First-principles data

PET-OMat-S (machine-learned potential) gives WZr₃N₄ in Pm-3m, No. 221 a mean atomic volume of 12 A^3/atom.